GGA-PBE gives In2Ga2Te3Se (Fmm2) (remark: doubtful: it includes the strain energy of another functional's geometry) an excess enthalpy over a mechanical mixture of I4/mcm InGaSe2 and I4/mcm InGaTe2 of 7.302 meV/atom.